Computed values

GaAlLu₂O₆ (R3) by PBE+D3(BJ) (remark: doubtful: it includes the strain energy of another functional's geometry) → formation energy referenced to the R3c phases of LuAlO₃ and LuGaO₃ 9.209 meV per atom